Q: What does r²SCAN give for V5WMo4 (P4/mmm)?
A: The bare intraband plasma frequency ħω_p is 7.48 eV, the minimum unscreened plasma energy over polarizations is 7.04 eV, the lowest plasmon energy is 11.33 eV, the localized surface plasmon resonance quality factor −ε1/ε2 at 633 nm is 0.02, the solar absorptivity of the opaque material is 33 % and the T_lum (film thickness 10 nm) is 15 %.

Q: What does r²SCAN give for Ba3Pd2Sn7 (Cmmm)?
A: The atomic volume is 29 Å3/atom.

Task: estimate the r2SCAN+rVV10 result for indium monoselenide (Pnnm).
Answer: formation energy relative to the convex hull 16 meV per atom, cohesive energy (E_coh) 3.31 eV atom⁻¹ and crystal density 6.12 g cm⁻³
When InSe (phase not stated) is measured, the density is 5.55 g/cm³.

Task: estimate the r²SCAN result for YCu4In (F-43m).
Answer: L* value 87, CIELAB a* 0.00, CIELAB b* 6 and C* (CIELAB color) 6

Task: estimate the r2SCAN+rVV10 shifted to the HSE06 gap result for LiTlThSe3 (Cmcm).
Answer: refractive index along the a axis at 589 nm 2.95, refractive index for 589 nm light polarised parallel to the b-axis 2.78 and refractive index along the c axis at 589 nm 2.81

Task: estimate the r2SCAN with spin–orbit coupling result for BaTa2S6 (C2/m).
Answer: r2SCAN+SOC band gap 1.44 eV

Q: What does r²SCAN give for PrSn3 (Pm-3m)?
A: The DOS at the Fermi level (SOC included) is 0.65 per eV per atom.

Task: estimate the r2SCAN+U result for Li3MnO2F2 (Cmmm).
Answer: mh* along c 3.5 m_e, b-axis hole mass mh,b 7.1 m_e and effective mass of holes in the a direction 14 m_e

Q: What does r²SCAN give for Y2Cu4GaSi3 (P-4m2)?
A: The rigidity modulus is 63.4 GPa, the Young's modulus E is 162 GPa, the ν is 0.27, the crystal density is 6.16 g cm⁻³, the incompressibility K is 119 GPa and the AU is 0.67.

Task: estimate the r²SCAN result for Ca2AgAu7 (P-4m2).
Answer: real part of the dielectric constant at a wavelength of 633 nm -5.6 and Im(ε) at 633 nm 9.7

Q: What does r2SCAN+rVV10 shifted to the HSE06 gap give for RbAcSe2 (R-3m)?
A: The refractive index n (λ → ∞) is 2.15, the clamped-ion dielectric permittivity ε(∞) is 4.62, the n at 589 nm is 2.26, the long-wavelength birefringence is 0.095, the optical anisotropy Δn (589 nm) is 0.122 and the Abbe number Vd is 13.

Q: What does r²SCAN give for CaY2MgO (P4/mmm)?
A: The bare intraband plasma frequency ħω_p is 2.04 eV, the minimum unscreened plasma energy over polarizations is 1.19 eV, the lowest plasmon energy is 8.36 eV, the solar absorptivity of the opaque material is 50 %, the T_lum (film thickness 10 nm) is 28 % and the bandwidth of hyperbolic dispersion is 0.00 eV.